First-principles data

Compound & Symmetry & Case & Functional & Remark & Result \\
\hline
vapor-phase conversion of MoO$_2$I$_2$ and BCl$_3$ into MoO$_2$ClI and BCl$_2$I by exchange of ligands & - & - & transition-state theory with Eckart tunneling on r2SCAN-D4//ωB97X-D3(BJ) & not checked against measurements; a lower saddle may exist & log10(k$_∞$/cm³ molecule⁻¹ s⁻¹) at 100 °C -24.6; log10(k$_∞$/cm³ molecule⁻¹ s⁻¹) at 200 °C -22.5; log10(k$_∞$/cm³ molecule⁻¹ s⁻¹) at 300 °C -21.1; log10(k$_∞$/cm³ molecule⁻¹ s⁻¹) at 400 °C -20.2 \\
the reaction Mo(PhMe)2(g) + 20 CH3CH(CH3)OH(g) → Mo(s) + 20 CH3C(CH3)O(g) + 14 CH4(g) & - & - & rev-vdW-DF2 & this method missed its lab check, putting depositions too far uphill & electronic energy of reaction -0.44 eV; reaction free energy at 200 °C with each gas at 1 bar -13.21 eV; reaction free energy at 300 °C with each gas at 1 bar -15.46 eV; reaction free energy at 400 °C with each gas at 1 bar -17.71 eV \\
free-standing monolayer h-BN with a four-atom hole (one N and its three neighbours) & - & in a periodic sheet of 68 atoms & r2SCAN+rVV10 & - & total m$_{spin}$ 0.00 μB; radius of the widest straight channel through the sheet (to the nuclei) 2.30 Å; out-of-plane buckling 0.00 Å; largest displacement of an atom as the defect relaxes 0.48 Å \\
ferroelectric orthorhombic hafnium dioxide & - & Si-on-Hf substitution adjacent to a Zr-on-Hf substitution, charge +1, spin 1/2, about C1 symmetry, nucleus: Zr with 7 O at 2.00 to 2.71 Å, part of the defect, 2.71 Å from the atom with the most spin & HSE06 & the isotropic part is numerically unsure by about 3 MHz; the electron may be partly the host's own; the isotropic part lacks core polarization & ⁹¹Zr isotropic hyperfine coupling constant 2.36 MHz \\
H_i in the interfacial region of SiO$_2$ on Si(001) & - & 0.5 Å into Si from interface 1, 2 Si bonds at q = +1, 1 Si bonds at q = -1 & HISS & one site in one model; shallow levels aren't counted; its depth differs with its charge & stable charge state at the Si VBM 1 e; stable charge state at the Si CBM -1 e \\
monoclinic zirconium oxide & P2$_1$/c & Hf-on-Zr substitution adjacent to a N-on-O substitution, charge 0, spin 1/2, on the O site with 3 Zr at a mean 2.09 Å, about C1 symmetry, nucleus: Zr with 6 O at 2.04 to 2.27 Å and 1 N at 2.20 Å, 2.2 Å from the atom with the most spin & HSE06 & this charge is never the stable one & ⁹¹Zr nuclear quadrupole coupling constant (NQCC) -28.5 MHz; η 0.67; net unpaired spin inside the atomic Voronoi polyhedron -0.007 electrons; local s-channel spin population (PAW-sphere projection) -0.003 electrons; atomic d spin population ρ$_d$ (PAW sphere) -0.008 electrons; N$_f$↑ − N$_f$↓ in the atom's PAW sphere 0.001 electrons \\
4H-silicon carbide & - & Si-on-C antisite adjacent to a Si-on-C antisite, 4H phase, 0 charge state, occupying two C sites, one coordinated by 4 Si at 1.89 Å and the other by 4 Si at 1.88–1.90 Å & r2SCAN & such values missed their lab check; the frozen core may make Si's shifts 10 to 20% too large & mean Si 2p BE shift vs. defect-free bulk in the initial-state approximation (2 atoms 1.5 Å from the defect centre, lower-valued of 2 groups at this distance) -2.70 eV; initial-state ΔE$_B$(Si 2p) w.r.t. perfect crystal (one atom at r = 1.5 Å from defect center, higher-valued of 2 site types at this r) -1.14 eV; Si 2p binding energy shift relative to defect-free bulk in the initial-state approximation (single atom 2.3 Å from the defect centre) -0.44 eV; initial-state Si 2p core-level shift (CLS) in binding energy vs. pristine bulk, mean over 2 atoms 2.6 Å from the defect centre -0.54 eV; Si 2p binding energy shift relative to defect-free bulk in the initial-state approximation (single atom 3.2 Å from the defect centre) -0.56 eV; Si 2p binding energy shift relative to defect-free bulk in the initial-state approximation (single atom 3.3 Å from the defect centre) -0.54 eV \\
GaAl$_7$N$_8$ & Cm & Sr-on-Al substitution, ordered compound, not a random alloy, Wyckoff site 2a, 4 × N at d$_{avg}$ = 1.90 Å & DD-RSH-CAM & a lower state may be missing; this method missed its lab check on levels & zero-phonon line for electron capture in charge state 0 4.00 eV; structural relaxation energy after a defect of charge 0 captures an electron 0.83 eV; mean phonon energy ħω for electron capture at q = 0 69 meV; HR factor S, lower limit (e⁻ capture, charge state 0) 12.0; classical nonradiative multiphonon (NMP) barrier for electron capture in charge state 0 3.06 eV; emission peak energy for radiative electron capture in charge state 0 3.18 eV \\